When a surface Co atom (bonded to 9 Co, and to Cl of the adsorbate; 0.1 Å above the adsorbate-free surface's top heavy atom; one of 3 alike) beside adsorbed atomic Cl on adsorbate-free Co (0001) facet (coverage 1.19 per nm²) is calculated with r²SCAN ΔSCF on r²SCAN+rVV10 geometries (remark: about the mean of a spin-split line), the Co 2p3/2 core-level shift with respect to the substrate line is -0.17 eV, the initial-state term of ΔEB(Co 2p3/2) relative to the substrate line is -0.20 eV and the Co 2p3/2 XPS shift due to final-state effects, measured from the substrate's own peak is 0.03 eV.

We ran PBEsol ΔSCF on r²SCAN+rVV10 geometries on a surface Co atom (bonded to 7 Si, and to N of the adsorbate; 0.4 Å below the adsorbate-free surface's top heavy atom) beside intact adsorbed benzotriazole on clean Si-Co-Si trilayer-terminated CoSi2(111) (coverage 0.91 per nm²) (remark: its lab check passed, but had no case like this) and found that its Co 2p3/2 core-level shift with respect to the substrate line is 0.07 eV.